When RbNa5As2 [P3m1] is calculated with LDA, the volume per atom is 27 Å3/atom. When Ir1 Li1 Sn1 Zr1 [F-43m, no. 216] is calculated with GGA-PBEsol, the volume per atom is 17 Å3/atom. We ran r²SCAN+D3(BJ) on C8H6I4 [P-1, no. 2] (at 6 GPa) and found that its volume per atom is 13 Å3/atom. When ordered Sn3Te0.5Se0.5 [Pmm2, no. 25] (-1.6% biaxial strain in the (010) plane) is calculated with GGA-PBEsol, the volume per atom is 27 Å3/atom. We ran rev-vdW-DF2 on SnZnO2 [P21/m] and found that its volume per atom is 15 Å3/atom. We ran vdW-DF3-opt2 on As1 Ba2 H1 [P4/nmm, no. 129] and found that its volume per atom is 28 Å3/atom. When Cl2 O1 [I41/amd, no. 141] (at 1 GPa) is calculated with r²SCAN+D3(BJ), the volume per atom is 20 Å3/atom. When Al3 S4 [P-43m, no. 215] is calculated with OFR2, the volume per atom is 20 Å3/atom.